Within DFT-r2SCAN, an O atom (bonded to 3 Ga; 2.96 Å from the defect) at interstitial H (charge -1; as a hydroxyl; nearest metals Ga at 2.4 Å, Ga at 2.4 Å, Ga at 2.6 Å, Ga at 2.9 Å and Ga at 3.0 Å) in amorphous Ga-Zn-O with Ga:Zn = 2:1 (remark: not checked against measurements; a learned potential made the glass; metals trap two of the electrons; includes a lasting rearrangement of the glass; without the cell's charged background, about 0.2 eV higher per unit of positive charge; with the core hole its sign may differ) is found to have an O 1s XPS binding energy shift (initial-state approximation) referenced to the mean of all O sites in the defect-free film of -0.37 eV and an initial-state contribution to the O 1s binding energy shift, referenced to the same atom with no defect present of -1.03 eV. Within DFT-r2SCAN, an O atom (bonded to 2 In, 1 Ga and 1 Zn; 3.10 Å from the defect) at an O vacancy (charge 0; the missing O was bonded to 1 In, 1 Ga and 1 Zn; nearest metals Ga at 1.7 Å, Zn at 1.7 Å, In at 2.2 Å, In at 3.0 Å and Zn at 3.3 Å) in amorphous multicomponent oxide with In, Ga and Zn cations in a mole ratio of 2:1:3 (remark: not checked against measurements; a learned potential made the glass; with the core hole its sign may differ) is found to have an O 1s XPS binding energy shift (initial-state approximation) referenced to the mean of all O sites in the defect-free film of 0.35 eV and an initial-state contribution to the O 1s binding energy shift, referenced to the same atom with no defect present of 0.04 eV. An O atom (bonded to 3 In and 1 Zn; 3.14 Å from the defect) at two interstitial H from a split H2 (charge 0; as one H on metal and a hydroxyl; the metals nearest to either H are Zn at 1.6 Å, Zn at 2.4 Å, In at 2.5 Å, Zn at 2.6 Å and In at 2.7 Å) in amorphous In-Zn-O with In:Zn = 2:1 was studied in DFT-r2SCAN (remark: not checked against measurements; a learned potential made the glass; with the core hole its sign may differ), where its O 1s XPS binding energy shift (initial-state approximation) referenced to the mean of all O sites in the defect-free film equals 0.16 eV and its initial-state contribution to the O 1s binding energy shift, referenced to the same atom with no defect present equals -0.02 eV. Within DFT-r2SCAN, an O atom (bonded to 2 Ga and 1 Zn; 2.90 Å from the defect) at an O vacancy holding one H (charge +1; as H on metal; the missing O was bonded to 2 Ga and 1 Zn; nearest metals Zn at 1.9 Å, Ga at 2.0 Å, Ga at 3.1 Å, Zn at 3.3 Å and Zn at 3.5 Å) in amorphous Ga-Zn-O with Ga:Zn = 1:1 (remark: not checked against measurements; a learned potential made the glass; without the cell's charged background, about 0.2 eV higher per unit of positive charge; with the core hole its sign may differ) is found to have an O 1s XPS binding energy shift (initial-state approximation) referenced to the mean of all O sites in the defect-free film of 0.22 eV and an initial-state contribution to the O 1s binding energy shift, referenced to the same atom with no defect present of -0.08 eV. An O atom (bonded to 2 In and 1 Ga; to 3 In and 1 Ga without the defect; 2.65 Å from the defect) at an O vacancy holding one H (charge -1; as H on metal; the missing O was bonded to 1 In and 2 Ga; nearest metals In at 1.7 Å, Ga at 1.9 Å, Ga at 2.4 Å, In at 3.2 Å and Ga at 3.4 Å) in amorphous In-Ga-O with In:Ga = 2:1 was studied in DFT-r2SCAN (remark: not checked against measurements; a learned potential made the glass; it may ionize in a larger cell; metals trap two of the electrons, and in HSE06 such forms are almost never as stable as charge +1; without the cell's charged background, about 0.2 eV higher per unit of positive charge; with the core hole its sign may differ), where its O 1s XPS binding energy shift (initial-state approximation) referenced to the mean of all O sites in the defect-free film equals -0.15 eV and its initial-state contribution to the O 1s binding energy shift, referenced to the same atom with no defect present equals -0.04 eV. An O atom (neighbours Zn at 1.92 Å (which has 4 O), Zn at 1.96 Å (4 O), Zn at 2.01 Å (4 O), Ga at 2.10 Å (3 O); 3.09 Å from the defect) at an O vacancy holding one H (charge -1; as H on metal; the missing O was bonded to 2 In and 1 Ga; nearest metals Ga at 1.6 Å, In at 1.7 Å, In at 2.4 Å, Zn at 3.3 Å and Zn at 3.7 Å) in amorphous In-Ga-Zn oxide (In:Ga:Zn = 5:1:6) was studied in DFT-r2SCAN (remark: not checked against measurements; a learned potential made the glass; it may ionize in a larger cell; metals trap two of the electrons, and in HSE06 such forms are almost never as stable as charge +1; without the cell's charged background, about 0.2 eV higher per unit of positive charge; with the core hole its sign may differ), where its O 1s XPS binding energy shift (initial-state approximation) referenced to the mean of all O sites in the defect-free film equals 0.26 eV and its initial-state contribution to the O 1s binding energy shift, referenced to the same atom with no defect present equals -0.39 eV. Within DFT-r2SCAN, an O atom (bonded to 2 In and 1 Ga; 3.65 Å from the defect) at an O vacancy holding one H (charge +1; as H on metal; the missing O was bonded to 3 In and 1 Ga; nearest metals Ga at 2.0 Å, In at 2.1 Å, In at 2.2 Å, In at 2.4 Å and In at 3.6 Å) in amorphous In-Ga-O with In:Ga = 3:1 (remark: not checked against measurements; a learned potential made the glass; without the cell's charged background, about 0.2 eV higher per unit of positive charge; with the core hole its sign may differ) is found to have an O 1s XPS binding energy shift (initial-state approximation) referenced to the mean of all O sites in the defect-free film of -0.14 eV and an initial-state contribution to the O 1s binding energy shift, referenced to the same atom with no defect present of -0.03 eV. An O atom (bonded to 3 Ga; 3.35 Å from the defect) at an O vacancy (charge +2; the missing O was bonded to 4 In; nearest metals In at 2.1 Å, In at 2.2 Å, In at 2.2 Å, In at 2.2 Å and Ga at 3.4 Å) in amorphous In-Ga-O with In:Ga = 1:1 was studied in DFT-r2SCAN (remark: not checked against measurements; a learned potential made the glass; without the cell's charged background, about 0.2 eV higher per unit of positive charge; with the core hole its sign may differ), where its O 1s XPS binding energy shift (initial-state approximation) referenced to the mean of all O sites in the defect-free film equals -0.13 eV and its initial-state contribution to the O 1s binding energy shift, referenced to the same atom with no defect present equals -0.23 eV. Within DFT-r2SCAN, an O atom (bonded to 3 In and 1 Zn; 2.50 Å from the defect) at an O vacancy holding one H (charge +1; as H on metal; the missing O was bonded to 4 In; nearest metals In at 2.0 Å, In at 2.2 Å, In at 2.2 Å, In at 2.3 Å and Ga at 3.3 Å) in amorphous multicomponent oxide with In, Ga and Zn cations in a mole ratio of 3:2:1 (remark: not checked against measurements; a learned potential made the glass; without the cell's charged background, about 0.2 eV higher per unit of positive charge; with the core hole its sign may differ) is found to have an O 1s XPS binding energy shift (initial-state approximation) referenced to the mean of all O sites in the defect-free film of 0.26 eV and an initial-state contribution to the O 1s binding energy shift, referenced to the same atom with no defect present of 0.46 eV. An O atom (bonded to 2 In and 2 Zn; 3.80 Å from the defect) at an O vacancy holding two H (charge +2; as one H on metal and a hydroxyl; the missing O was bonded to 4 In; nearest metals In at 2.1 Å, In at 2.3 Å, In at 2.3 Å, In at 2.6 Å and Ga at 3.5 Å) in amorphous multicomponent oxide with In, Ga and Zn cations in a mole ratio of 3:1:2 was studied in DFT-r2SCAN (remark: not checked against measurements; a learned potential made the glass; without the cell's charged background, about 0.2 eV higher per unit of positive charge; with the core hole its sign may differ), where its O 1s XPS binding energy shift (initial-state approximation) referenced to the mean of all O sites in the defect-free film equals 0.12 eV and its initial-state contribution to the O 1s binding energy shift, referenced to the same atom with no defect present equals -0.06 eV. Within DFT-r2SCAN, an O atom (of a hydroxyl; neighbours Ga at 1.90 Å (which has 3 O), Ga at 1.94 Å (5 O); H at 0.973 Å; 0.97 Å from the defect) at interstitial H (charge -1; as a hydroxyl; nearest metals Ga at 2.5 Å, Ga at 2.6 Å, In at 2.8 Å, In at 3.0 Å and In at 3.1 Å) in amorphous In-Ga oxide (In:Ga = 1:2) (remark: not checked against measurements; a learned potential made the glass; metals trap two of the electrons, and in HSE06 such forms are almost never as stable as charge +1; includes a lasting rearrangement of the glass; without the cell's charged background, about 0.2 eV higher per unit of positive charge; with the core hole its sign may differ) is found to have an O 1s XPS binding energy shift (initial-state approximation) referenced to the mean of all O sites in the defect-free film of 0.46 eV and an initial-state contribution to the O 1s binding energy shift, referenced to the same atom with no defect present of 1.42 eV. Within DFT-r2SCAN, an O atom (neighbours In at 2.07 Å (which has 5 O), In at 2.15 Å (6 O), In at 2.18 Å (6 O); 2.62 Å from the defect) at an O vacancy holding one H (charge -1; as H on metal; the missing O was bonded to 4 In; nearest metals In at 1.7 Å, In at 2.4 Å, In at 2.4 Å, In at 2.8 Å and Zn at 3.4 Å) in amorphous In-Zn-O with In:Zn = 5:1 (remark: not checked against measurements; a learned potential made the glass; metals trap two of the electrons, and in HSE06 such forms are almost never as stable as charge +1; without the cell's charged background, about 0.2 eV higher per unit of positive charge; with the core hole its sign may differ) is found to have an O 1s XPS binding energy shift (initial-state approximation) referenced to the mean of all O sites in the defect-free film of -0.46 eV and an initial-state contribution to the O 1s binding energy shift, referenced to the same atom with no defect present of -0.48 eV. Within DFT-r2SCAN, an O atom (bonded to 3 Ga; 3.10 Å from the defect) at an O vacancy (charge +2; the missing O was bonded to 3 Ga; nearest metals Ga at 1.9 Å, Ga at 1.9 Å, Ga at 2.0 Å, Ga at 3.1 Å and Ga at 3.2 Å) in amorphous Ga2O3 (remark: not checked against measurements; a learned potential made the glass; without the cell's charged background, about 0.2 eV higher per unit of positive charge; with the core hole its sign may differ) is found to have an O 1s XPS binding energy shift (initial-state approximation) referenced to the mean of all O sites in the defect-free film of 0.32 eV and an initial-state contribution to the O 1s binding energy shift, referenced to the same atom with no defect present of 0.53 eV. Within DFT-r2SCAN, an O atom (bonded to 1 Ga and 2 Zn; 3.28 Å from the defect) at interstitial H (charge +1; as a hydroxyl; nearest metals Ga at 2.3 Å, Zn at 2.4 Å, Zn at 2.4 Å, Ga at 2.7 Å and Zn at 2.7 Å) in amorphous In-Ga-Zn oxide (In:Ga:Zn = 1:3:2) (remark: not checked against measurements; a learned potential made the glass; without the cell's charged background, about 0.2 eV higher per unit of positive charge; with the core hole its sign may differ) is found to have an O 1s XPS binding energy shift (initial-state approximation) referenced to the mean of all O sites in the defect-free film of -0.32 eV and an initial-state contribution to the O 1s binding energy shift, referenced to the same atom with no defect present of 0.15 eV. An O atom (bonded to 1 In and 2 Zn; 2.83 Å from the defect) at an O vacancy holding one H (charge -1; as H on metal; the missing O was bonded to 2 In and 1 Ga; nearest metals Ga at 1.6 Å, In at 1.6 Å, In at 2.8 Å, Ga at 3.2 Å and Zn at 3.5 Å) in amorphous multicomponent oxide with In, Ga and Zn cations in a mole ratio of 2:1:2 was studied in DFT-r2SCAN (remark: not checked against measurements; a learned potential made the glass; it may ionize in a larger cell; metals trap two of the electrons, and in HSE06 such forms are almost never as stable as charge +1; without the cell's charged background, about 0.2 eV higher per unit of positive charge; with the core hole its sign may differ), where its O 1s XPS binding energy shift (initial-state approximation) referenced to the mean of all O sites in the defect-free film equals -0.81 eV and its initial-state contribution to the O 1s binding energy shift, referenced to the same atom with no defect present equals -0.04 eV. Within DFT-r2SCAN, an O atom (bonded to 1 Ga and 2 Zn; 3.04 Å from the defect) at an O vacancy (charge 0; the missing O was bonded to 1 Ga and 2 Zn; nearest metals Zn at 1.6 Å, Zn at 1.6 Å, Ga at 1.6 Å, Zn at 3.3 Å and Zn at 3.4 Å) in amorphous Ga-Zn-O with Ga:Zn = 1:2 (remark: not checked against measurements; a learned potential made the glass; with the core hole its sign may differ) is found to have an O 1s XPS binding energy shift (initial-state approximation) referenced to the mean of all O sites in the defect-free film of 0.03 eV and an initial-state contribution to the O 1s binding energy shift, referenced to the same atom with no defect present of -0.07 eV. Within DFT-r2SCAN, an O atom (bonded to 1 In and 3 Zn; 3.56 Å from the defect) at an O vacancy holding one H (charge +1; as H on metal; the missing O was bonded to 2 In and 2 Zn; nearest metals Zn at 2.0 Å, Zn at 2.0 Å, In at 2.2 Å, In at 2.9 Å and Zn at 3.2 Å) in amorphous In-Zn-O with In:Zn = 1:5 (remark: not checked against measurements; a learned potential made the glass; without the cell's charged background, about 0.2 eV higher per unit of positive charge; with the core hole its sign may differ) is found to have an O 1s XPS binding energy shift (initial-state approximation) referenced to the mean of all O sites in the defect-free film of 0.03 eV and an initial-state contribution to the O 1s binding energy shift, referenced to the same atom with no defect present of 0.01 eV. An O atom (bonded to 1 In, 2 Ga and 1 Zn; 2.73 Å from the defect) at an O vacancy holding two H (charge +2; as one H on metal and a hydroxyl; the missing O was bonded to 1 In and 2 Ga; nearest metals Ga at 1.9 Å, In at 1.9 Å, Ga at 3.1 Å, Ga at 3.2 Å and Ga at 3.6 Å) in amorphous multicomponent oxide with In, Ga and Zn cations in a mole ratio of 2:3:1 was studied in DFT-r2SCAN (remark: not checked against measurements; a learned potential made the glass; includes a lasting rearrangement of the glass; without the cell's charged background, about 0.2 eV higher per unit of positive charge; with the core hole its sign may differ), where its O 1s XPS binding energy shift (initial-state approximation) referenced to the mean of all O sites in the defect-free film equals 0.67 eV and its initial-state contribution to the O 1s binding energy shift, referenced to the same atom with no defect present equals 0.18 eV. An O atom (bonded to 1 In and 2 Ga; 3.25 Å from the defect) at interstitial H (charge +1; as a hydroxyl; nearest metals Ga at 2.3 Å, Ga at 2.5 Å, In at 2.8 Å, Ga at 2.8 Å and In at 3.3 Å) in amorphous In-Ga-O with In:Ga = 1:5 was studied in DFT-r2SCAN (remark: not checked against measurements; a learned potential made the glass; includes a lasting rearrangement of the glass; without the cell's charged background, about 0.2 eV higher per unit of positive charge; with the core hole its sign may differ), where its O 1s XPS binding energy shift (initial-state approximation) referenced to the mean of all O sites in the defect-free film equals -0.25 eV and its initial-state contribution to the O 1s binding energy shift, referenced to the same atom with no defect present equals 0.00 eV. An O atom (bonded to 2 In and 2 Zn; 2.70 Å from the defect) at an O vacancy holding two H (charge 0; as two H on metals; the missing O was bonded to 1 In and 3 Zn; nearest metals Zn at 1.8 Å, In at 1.9 Å, Zn at 2.0 Å, Zn at 3.2 Å and Zn at 3.2 Å) in amorphous InGaZnO4 of low density (4.75 g/cm³) was studied in DFT-r2SCAN (remark: not checked against measurements; a learned potential made the glass; includes a lasting rearrangement of the glass; with the core hole its sign may differ), where its O 1s XPS binding energy shift (initial-state approximation) referenced to the mean of all O sites in the defect-free film equals 0.30 eV and its initial-state contribution to the O 1s binding energy shift, referenced to the same atom with no defect present equals 0.33 eV. Within DFT-r2SCAN, an O atom (neighbours Ga at 1.93 Å (which has 3 O), Zn at 1.96 Å (4 O), In at 2.13 Å (5 O), Zn at 2.25 Å (5 O); 3.06 Å from the defect) at an O vacancy (charge 0; the missing O was bonded to 2 Ga and 1 Zn; nearest metals Ga at 1.5 Å, Ga at 1.7 Å, Zn at 2.0 Å, Zn at 3.5 Å and Ga at 3.6 Å) in amorphous In-Ga-Zn oxide (In:Ga:Zn = 1:1:2) (remark: not checked against measurements; a learned potential made the glass; with the core hole its sign may differ) is found to have an O 1s XPS binding energy shift (initial-state approximation) referenced to the mean of all O sites in the defect-free film of 0.05 eV and an initial-state contribution to the O 1s binding energy shift, referenced to the same atom with no defect present of -0.18 eV. An O atom (neighbours Zn at 1.97 Å (which has 4 O), Zn at 2.06 Å (5 O), In at 2.17 Å (6 O), Zn at 2.41 Å (4 O); 2.59 Å from the defect) at an O vacancy with one H 2.6 Å away (charge -1; as H on metal; the missing O was bonded to 2 In and 1 Zn; the metals nearest to the vacant site are Zn at 1.7 Å, In at 1.7 Å, In at 1.9 Å, In at 3.2 Å and Zn at 3.7 Å) in amorphous In-Zn-O with In:Zn = 1:2 was studied in DFT-r2SCAN (remark: not checked against measurements; a learned potential made the glass; metals trap two of the electrons, and in HSE06 such forms are almost never as stable as charge +1; without the cell's charged background, about 0.2 eV higher per unit of positive charge; with the core hole its sign may differ), where its O 1s XPS binding energy shift (initial-state approximation) referenced to the mean of all O sites in the defect-free film equals -0.54 eV and its initial-state contribution to the O 1s binding energy shift, referenced to the same atom with no defect present equals -0.64 eV. An O atom (bonded to 2 In and 2 Ga; 3.12 Å from the defect) at an O vacancy holding one H (charge -1; as H on metal; the missing O was bonded to 1 In, 1 Ga and 2 Zn; nearest metals Zn at 1.9 Å, Zn at 2.0 Å, Ga at 2.2 Å, In at 2.2 Å and Ga at 3.4 Å) in amorphous multicomponent oxide with In, Ga and Zn cations in a mole ratio of 1:4:1 was studied in DFT-r2SCAN (remark: not checked against measurements; a learned potential made the glass; metals trap two of the electrons, and in HSE06 such forms are almost never as stable as charge +1; includes a lasting rearrangement of the glass; without the cell's charged background, about 0.2 eV higher per unit of positive charge; with the core hole its sign may differ), where its O 1s XPS binding energy shift (initial-state approximation) referenced to the mean of all O sites in the defect-free film equals 0.43 eV and its initial-state contribution to the O 1s binding energy shift, referenced to the same atom with no defect present equals 0.03 eV. Within DFT-r2SCAN, an O atom (bonded to 1 In, 2 Ga and 1 Zn; 3.14 Å from the defect) at interstitial H (charge -1; as a hydroxyl; nearest metals Zn at 2.2 Å, Ga at 2.2 Å, In at 2.7 Å, Zn at 2.8 Å and Ga at 3.1 Å) in amorphous multicomponent oxide with In, Ga and Zn cations in a mole ratio of 1:2:1 (remark: not checked against measurements; a learned potential made the glass; metals trap two of the electrons, and in HSE06 such forms are almost never as stable as charge +1; without the cell's charged background, about 0.2 eV higher per unit of positive charge; with the core hole its sign may differ) is found to have an O 1s XPS binding energy shift (initial-state approximation) referenced to the mean of all O sites in the defect-free film of 0.66 eV and an initial-state contribution to the O 1s binding energy shift, referenced to the same atom with no defect present of -0.03 eV.